DFT results

According to PBEsol, a neutral W vacancy in ZrWN2 (P-6m2) (32-atom cell) has a mean outward shift of the defect site's first shell of neighbours of 0.255 Å and a largest shift of a host atom of 0.434 Å.
According to PBE, a neutral S vacancy in zinc-blende CdS (F-43m) (32-atom cell, Cd-rich) has a formation energy of 1.40 eV.
According to SCAN, MoWTe$_4$ (P-6m2, #187) has a computed widest gap near the Fermi level of 0.801 eV and a computed gap between filled and empty levels of 0.801 eV.
At the PBE level, Ag substituting for Ge in GeFe2O4 (Fd-3m) (1 in 4) (remark: doubtful) shows a substitution energy of 2.43 eV.
According to r2SCAN, TaTiC (Imma, #74) (remark: doubtful: it includes the strain energy of another functional's geometry) has a formation energy of -0.68 eV per atom.
At the LDA level, a neutral missing carbon atom (site 1 of 8) in TiSiC$_2$ (P3m1, #156) (48 atoms/cell) (remark: doubtful: the moment doesn't fit the electron count, so bands are partly filled on this k-mesh) shows a net spin moment of the cell of 1.027 μB and a largest spin moment on one atom of 0.156 μB.
According to HSE06, the (110) surface of half-Heusler ScAuSn (F-43m) (11.5 Å film) has a work function of 4.12 eV.
According to PBE, the (11-20) surface of PdAuAl4 (R-3m) (8.5 Å film) has a density of states within about 0.2 eV of the Fermi level of 0.440 states/eV per atom.
Experiment gives Fe (phase not stated) a mean surface energy of 2 J/m² (high temperature, creep of wires). At the PET-MAD-S 1.6 (machine-learned potential) level, a (001) slab of Fe (Fm-3m, #225) (film 8.5 angstroms in thickness) shows a surface energy of 3.66 J/m².
Experiment gives Mo (bcc, Im-3m) a mean surface energy of 2.2 J/m². At the r2SCAN level, a (110) slab of bcc Mo (film 6.7 angstroms in thickness) (remark: doubtful: it includes the strain energy of another functional's geometry) shows a surface energy of 3.13 J/m².
At the PBEsol level, SnTi$_2$ (P6$_3$/mmc, #194) (remark: doubtful) shows a density of states within about 0.2 eV of the Fermi level of 0.612 states/eV per atom.
Measurements on K2SiF6 (Fm-3m) find a = 8.19 Å (J1_1 (K2PtCl6 type), diffraction) and a density of 2.666 g/cm³ (cubic, 290 K). According to r2SCAN, cubic K$_2$SiF$_6$ (Fm-3m, #225) has a lattice constant a of 8.036 Å, a density of 2.819 g/cm³, a mean distance to the nearest neighbour of 1.954 Å and a shortest distance between two atoms of 1.696 Å.